According to r²SCAN+rVV10, the (110) face of Ba2ZnSi2O7 (#15) (remark: about 2.8 eV less on a face of like energy) has a semilocal EA of 2.04 eV and an IE (semilocal DFT) of 6.79 eV.